Simulation summary

HgBe3S2Se2 in Cmm2 by HISS → harmonic mean of the directional hole effective masses 0.448 m₀, VRH shear modulus G 41.99 GPa, Hill Young's modulus EH 107.8 GPa, maximum phonon frequency at Γ (simulation cell) 560.5 1/cm, Poisson's ratio (Hill) 0.283, longitudinal sound speed in the polycrystalline material 5.198 km s⁻¹
SrSnO2 in Pmmn by PBEsol → harmonic mean of the directional hole effective masses 1.556 m₀
Cs2HgPbCl6 in Fm-3m by r2SCAN → harmonic mean of the directional hole effective masses 0.486 m₀
Ga4AlP2Sb3 in Cm by LDA → harmonic mean of the directional hole effective masses 0.083 m₀
B2NP in P-4m2, biaxially strained by +2.4% in the (001) plane, cell otherwise fixed by LAK → harmonic mean of the directional hole effective masses 0.312 m₀, energy difference ΔE with respect to the unstrained lattice 16.15 meV per atom, direction-averaged in-plane stress σip (positive for tension) 11.94 GPa
Al2Ga2SnSb2Te in C2 by r2SCAN → harmonic mean of the directional hole effective masses 0.196 m₀, maximum phonon frequency at Γ (simulation cell) 327.0 1/cm, mixing energy relative to Ga4SnSb2Te and Al4SnSb2Te in the I-42m structure 0.974 meV per atom
Pd2SiGeS8 in P-1 by rVV10 → harmonic mean of the directional hole effective masses 0.783 m₀, VRH shear modulus G 26.74 GPa, Hill Young's modulus EH 67.54 GPa, maximum phonon frequency at Γ (simulation cell) 389.8 1/cm, mixing energy relative to PdSiS4 and PdGeS4 in the C2/m structure 2.067 meV per atom, Poisson's ratio (Hill) 0.263
K4CdAs2 in R-3m, external pressure of 6 GPa by r2SCAN (remark: doubtful) → harmonic mean of the directional hole effective masses 2.163 m₀
Mg2Cd2Zn2TeSe5 in Pm by r2SCAN → harmonic mean of the directional hole effective masses 0.465 m₀, maximum phonon frequency at Γ (simulation cell) 308.0 1/cm, mixing energy relative to MgCdZnTe3 and MgCdZnSe3 in the R3m structure 33.16 meV per atom
Cd6Zn2SSe7 in P3m1 by rev-vdW-DF2 → harmonic mean of the directional hole effective masses 0.171 m₀
Sb4Se3 in Pnma by LDA → harmonic mean of the directional hole effective masses 0.159 m₀
BaSrCa2O2Se2 in P3m1 by PBEsol → harmonic mean of the directional hole effective masses 1.254 m₀, VRH shear modulus G 19.62 GPa, Hill Young's modulus EH 52.01 GPa, c11 71.32 GPa, c12 36.54 GPa